According to the RPA on formation and cohesion (on r²SCAN's orbitals), Heusler Co2FeGe (Fm-3m) has a RPA atomization energy per atom of 4.28 eV atom⁻¹.
According to r2SCAN, CaCo5P3 (Cmcm) has a net spin moment of 0.0 μ_B/atom.
According to HSE06, Ga2SiTe (P-4m2) has a Young's modulus E from the HSE06 hybrid functional of 89 GPa, a shear modulus of elasticity of 35.9 GPa, a bulk modulus calculated with the HSE06 hybrid functional of 57 GPa and a Poisson ratio of the polycrystal of 0.241.
At the r²SCAN+rVV10 level, CoFe3Ga (Cm) shows a formation energy from the elements of -0.1 eV atom⁻¹.
According to r2SCAN, Hf3GeC2 (P63/mmc) has a volume per atom of 15 A^3/atom.
According to r2SCAN, Ge2PtTb(1 0 5) (Immm) has a surface energy of 1.0 J/m^2.
At the r²SCAN+U level, F6Ga2Mn(0 2 1) (Pnma) (remark: perhaps lowered by a distortion) shows a surface energy of 0.4 J/m^2.
At the r2SCAN level, Au6Ga3Sr2 (R-3c) shows a volume per atom of 21 A^3/atom.
At the r²SCAN+DMFT at 600 K with a fixed double counting, paramagnetic level, Ge2LaRu2 (I4/mmm) shows a DMFT gap in the paramagnetic phase of 0.0 eV, a DMFT mass renormalization of 1.08 and an equal-time local moment from DMFT of 1.458 Bohr magnetons.
At the r2SCAN level, the (121) surface of ZnGaAlO4 (Imma) (remark: may be polar) shows a surface energy of 1.7 J/m^2.
According to r2SCAN, AsPZn(0 1 0) (I2_12_12_1) has a surface energy of 0.6 J/m^2.
According to r2SCAN, the (310) surface of Y2Co3Al9 (Cmcm) (no spin) has a workfunction of 3.4 eV.
According to r2SCAN, CaGa2GeN4(1 0 2) (I-42m) has an IP of 4.6 eV.
At the r²SCAN+rVV10 level, rock-salt LiBr (Fm-3m) shows a formation energy from the elements of -1.7 eV atom⁻¹. As measured, LiBr (Fm-3m) has a formation enthalpy of -350.2 kJ/mol (298 K).
According to r2SCAN, Ti3NbAl2 (P-3m1) (remark: the magnetic order is undecided) has a net spin moment of 0.0 μ_B/atom.
At the r2SCAN level, the (11-20) surface of SmCo4Cu (P-6m2) shows a surface energy of 1.8 J/m^2.